DFT results

CuNiO4, sheet, +1% biaxial strain in its plane
functional: DFT (PBEsol)
mean nearest-neighbour distance: 1.859 Å
z_max − z_min of the atomic positions: 1.932 Å
d_min(Ni–first shell): 1.847 Å
longest Ni bond length in the first coordination shell: 1.861 Å

Co1 Cu2 Ni2 (R3m, #160), under biaxial strain of +1% in the (0001) plane, other dimensions fixed
functional: DFT (PBE)
mean nearest-neighbour distance: 2.500 Å
d_min(Ni–first shell): 2.463 Å
longest Ni bond length in the first coordination shell: 2.542 Å

cubic barium zirconate (Pm-3m, #221), lattice fixed to that of SrZrO3
functional: DFT (PBEsol)
mean nearest-neighbour distance: 2.238 Å
mean distance between the barium site and the 12 closest atoms: 2.923 Å

Bi2 Br3 P3 Sb2 (Cm, #8), lattice fixed to that of Bi2Sb2P3I3
functional: DFT (PBEsol)
mean nearest-neighbour distance: 2.598 Å
mean radius of the first coordination shell around the bromine site: 2.849 Å

Ge1 Sb2 Se1 Te3, 2D sheet, -0.5% uniaxial strain along the shortest lattice vector
functional: DFT (PBEsol)
mean nearest-neighbour distance: 2.909 Å
z_max − z_min of the atomic positions: 10.65 Å
d_min(Te–first shell): 2.777 Å
longest Te bond length in the first coordination shell: 3.173 Å
in-plane lateral strain: 0.105 %

C1 N1 Ti1 V1 (R3m, #160), +2.4% strain along [0001], no Poisson relaxation
functional: DFT (r2SCAN)
mean nearest-neighbour distance: 2.100 Å
d_min(V–first shell): 2.070 Å
longest V bond length in the first coordination shell: 2.136 Å

K1 Na1 Te1 (Pnma, #62), lattice fixed to that of KNaSe
functional: DFT (PBEsol)
mean nearest-neighbour distance: 3.048 Å
mean distance between the tellurium site and the 9 closest atoms: 3.189 Å

C1 Re2 Si1 Y1 (Cmcm, #63), +4.5% [001]/[010] shear strain
functional: DFT (PBEsol)
mean nearest-neighbour distance: 2.188 Å
d_min(Re–first shell): 1.905 Å
longest Re bond length in the first coordination shell: 1.979 Å

Cd4 Ge1 S3 Te2 (I4mm, #107), lattice fixed to that of Cd4SnS3Te2
functional: DFT (LDA)
mean nearest-neighbour distance: 2.618 Å
mean distance between the germanium site and the 5 closest atoms: 2.747 Å

corundum-type Ti2O3 (R-3c), +2% biaxial strain in the (10-10) plane, other dimensions held
functional: DFT (PBE)
mean nearest-neighbour distance: 2.050 Å
d_min(O–first shell): 2.050 Å
longest O bond length in the first coordination shell: 2.104 Å

Mo1 O6 W1 (Pmm2, #25), under biaxial strain of +2% in the (010) plane, other dimensions fixed
functional: DFT (PBEsol)
mean nearest-neighbour distance: 1.827 Å
d_min(Mo–first shell): 1.716 Å
longest Mo bond length in the first coordination shell: 1.935 Å

C1 Zn2 (Pnnm, #58), lattice fixed to that of Cu2C
functional: DFT (PBEsol)
mean nearest-neighbour distance: 1.948 Å
mean distance between the zinc site and the 3 closest atoms: 2.020 Å

Cd1 Mg1 O4 Zn2 (P3m1, #156), under biaxial strain of +2.25% in the (11-20) plane, other dimensions fixed
functional: DFT (PBE)
mean nearest-neighbour distance: 2.043 Å
d_min(O–first shell): 2.008 Å
longest O bond length in the first coordination shell: 2.284 Å

tantalum diarsenide (TaAs2) (C2/m, #12), under biaxial strain of +1.6% in the (010) plane, other dimensions fixed
functional: DFT (PBEsol)
mean nearest-neighbour distance: 2.628 Å
d_min(Ta–first shell): 2.676 Å
longest Ta bond length in the first coordination shell: 3.373 Å

Al1 Ga1 In2 O6 (Cm, #8), under biaxial strain of -3% in the (001) plane, other dimensions fixed
functional: DFT (PBEsol)
mean nearest-neighbour distance: 1.896 Å
d_min(In–first shell): 2.012 Å
longest In bond length in the first coordination shell: 2.409 Å

TaP (I41md), -4.5% uniaxial strain along [100], other dimensions held
functional: DFT (PBEsol)
mean nearest-neighbour distance: 2.474 Å
d_min(Ta–first shell): 2.470 Å
longest Ta bond length in the first coordination shell: 2.490 Å